First-principles data

Task: estimate the SOGGA result for Ba4Ge3O10 in I4/mmm.
Answer: electron effective mass 0.27 m0

Q: What does PET-OMat-S (machine-learned potential) give for NbPt2Zn3 in P4/mmm?
A: The lowest zone-center optical phonon frequency (negative if imaginary) is 60.52 1/cm.

Task: estimate the optB88-vdW result for MgNbPt2 in P4/mmm.
Answer: heat of formation -0.8 eV/atom

Task: estimate the GGA-PBEsol result for Mg4Hg2Se2TeS3 in C2.
Answer: lowest zone-center optical phonon frequency (negative if imaginary) 19.84 1/cm

Task: estimate the GGA-PBEsol result for NaSbSe2 in R-3m (remark: without LO-TO splitting).
Answer: top zone-centre optical mode 190 1/cm

Task: estimate the SOGGA result for Ni4MgSb in C2/m.
Answer: heat of formation -0.1 eV/atom

Task: estimate the optB88-vdW result for IrSi2 in P-62m.
Answer: calculated band gap Eg 0.0 eV

Task: estimate the r2SCAN meta-GGA result for Pd3Ga2 in I4/mmm.
Answer: lowest zone-center optical phonon frequency (negative if imaginary) 67.38 1/cm

Task: estimate the WC result for rock-salt ScN in Fm-3m (+4.5% uniaxial strain along [111], other dimensions held).
Answer: electronic DOS in a window of about ±0.2 eV centered on the Fermi energy 0.027 states/eV per atom

Q: What does PET-MAD-S 1.6 (machine-learned potential) give for Ca4AuCu in I422?
A: The V/N is 29 Å³/atom.

Task: estimate the r2SCAN meta-GGA result for Ag2PbI4 in C2/m.
Answer: calculated lowest direct band-gap energy E_dir 2.651 eV

Task: estimate the PET-MAD-S 1.6 (machine-learned potential) result for Li2HgSe in Fm-3m (remark: without LO-TO splitting).
Answer: top zone-centre optical mode 195 1/cm

Q: What does HSE06 hybrid DFT give for Al2GaSbAs2 in P1?
A: The calculated band gap Eg is 1.5 eV.

Q: What does PET-OMAD-S (machine-learned potential) give for Be3CdZn3S7 in R3m?
A: The lowest zone-center optical phonon frequency (negative if imaginary) is 33.92 1/cm, the lattice thermal conductivity at 300 K, averaged over x, y and z is 12.09 W/mK, the lattice thermal conductivity perpendicular to the c axis at 300 K is 14.01 W/mK, the lattice thermal conductivity in the c direction at 300 K is 8.258 W/mK and the isotropic average of the lattice thermal conductivity tensor at 300 K in the absence of isotopic disorder is 12.71 W/mK.

Task: estimate the r2SCAN meta-GGA result for Ba3LaO4 in I4/mmm.
Answer: calculated band gap Eg 0.0 eV

Task: estimate the HSE06 hybrid DFT result for B20 PtAl in P213 (-1.6% biaxial strain in the (111) plane).
Answer: electronic DOS in a window of about ±0.2 eV centered on the Fermi energy 0.149 states/eV per atom, E_strained − E_unstrained 7.824 meV per atom and half-trace of the in-plane stress tensor (compression negative) -5.584 GPa

Task: estimate the HSE06+D3(BJ) result for Hf3Se4Te2 in C2/m (-4.5% biaxial (100) strain at constant perpendicular cell length).
Answer: electronic DOS in a window of about ±0.2 eV centered on the Fermi energy 0.115 states/eV per atom, E_strained − E_unstrained 40.04 meV per atom and half-trace of the in-plane stress tensor (compression negative) -6.131 GPa

Q: What does MS0 give for BaZnOS in P6_3mc?
A: The calculated lowest direct band-gap energy E_dir is 2.913 eV.

Q: What does GW (G0W0@r2SCAN) give for ScGaAlN3 in Imm2 (under an applied pressure of 5 GPa)?
A: The calculated lowest direct band-gap energy E_dir is 3.585 eV.

Task: estimate the r2SCAN meta-GGA result for BaSr2NiS4 in C2/c (remark: not the ground state).
Answer: V/N 26 Å³/atom

Task: estimate the r2SCAN meta-GGA result for Cs2PtCl2Br2 in Pmm2 (-3% biaxial (001) strain at constant perpendicular cell length) (remark: without LO-TO splitting).
Answer: top zone-centre optical mode 303 1/cm

Q: What does r2SCAN+D3(BJ) give for La2SeSAt2 in Cm?
A: The ρ_calc is 5.933 g/cm3, the mean NN distance is 3.085 Å, the average distance from S to its 4 nearest neighbors is 2.905 Å and the average distance from Se to its 4 nearest neighbors is 2.905 Å.

Q: What does GGA-PBEsol give for InGaY4Sb6 in Cm (remark: without LO-TO splitting)?
A: The top zone-centre optical mode is 190 1/cm.

Task: estimate the r2SCAN meta-GGA result for ordered GeS0.5Se1.5 in C2/m (remark: doubtful: it includes the strain energy of another functional's geometry).
Answer: heat of formation -0.2 eV/atom